Simulation summary

Q: What does TM give for S1 Se2 Te3 Zn6 [P3m1] (remark: doubtful: it includes the strain energy of another functional's geometry)?
A: The formation energy is -0.46 eV/atom.

Task: estimate the r2SCAN result for ordered CsKTe0.75Se0.25 [I4mm].
Answer: formation energy -1.25 eV/atom

Task: estimate the LDA result for Bi1 O8 Sb1 V2 [I-4].
Answer: formation energy -2.25 eV/atom

Task: estimate the HSE06 result for Al3 Ca1 Ge1 [P1] (remark: doubtful).
Answer: formation energy -0.24 eV/atom

Q: What does r2SCAN give for Hf2 Ir1 Ta1 [P4/mmm]?
A: The formation energy is -0.50 eV/atom.

Task: estimate the RPA@r2SCAN result for Mo1 Rh8 Ta1 [Cmmm].
Answer: formation energy -0.15 eV/atom

Q: What does PBEsol give for C4 V1 W3 [Fmm2]?
A: The formation energy is -0.21 eV/atom.

Q: What does PBEsol give for Au2 Co1 Cu1 Sn4 [P3m1]?
A: The formation energy is -0.15 eV/atom.

Task: estimate the HSE06 result for Co1 Ga4 Sc5 [P4/mmm] (remark: doubtful: it includes the strain energy of another functional's geometry).
Answer: formation energy -0.65 eV/atom

Q: What does PBEsol give for Ag1 Au1 In2 Te8 [P-1]?
A: The formation energy is -0.10 eV/atom.

Task: estimate the PBEsol result for Ge3 Mg1 Sr1 [Cmcm].
Answer: formation energy -0.36 eV/atom

Q: What does LDA give for Ir1 Si1 Sr1 [P4/nmm] (remark: doubtful: it includes the strain energy of another functional's geometry)?
A: The formation energy is -0.76 eV/atom.

Task: estimate the r2SCAN+D3(BJ) result for S3 Se2 Te1 Zr3 [Cm].
Answer: formation energy -1.63 eV/atom

Task: estimate the r2SCAN-L result for Co1 Mg1 O6 Y2 [R-3] (remark: doubtful: it includes the strain energy of another functional's geometry).
Answer: formation energy -2.80 eV/atom

Task: estimate the r2SCAN result for YScAuAg [P4mm].
Answer: formation energy -0.61 eV/atom

Task: estimate the PBEsol result for cubic potassium hexabromoiridate(IV).
Answer: formation energy -1.08 eV/atom

Q: What does HSE06 give for Te1 Y5 [P4/mmm] (remark: doubtful: it includes the strain energy of another functional's geometry)?
A: The formation energy is -0.42 eV/atom.

Q: What does r2SCAN give for Ir2 Te2 Y7 [Imm2]?
A: The formation energy is -1.06 eV/atom.

Task: estimate the LDA result for Pd5 Si2 Y2 [P4/mmm].
Answer: formation energy -1.01 eV/atom

Q: What does r2SCAN give for Zn3Al4Ga [R-3m]?
A: The formation energy is 0.05 eV/atom.

Task: estimate the MS1 result for Fe1 Ni4 Zn3 [P4/mmm].
Answer: formation energy -0.18 eV/atom

Q: What does SevenNet-0 (machine-learned potential) give for Al1 Mg3 Sr4 [P4/mmm]?
A: The formation energy is -0.03 eV/atom.

Q: What does r2SCAN give for C5 Hf3 Nb1 V1 [Imm2]?
A: The formation energy is -0.87 eV/atom.

Task: estimate the MACE-MPA-0 (machine-learned potential) result for Mn4FeNi5 [C2/m].
Answer: formation energy -0.03 eV/atom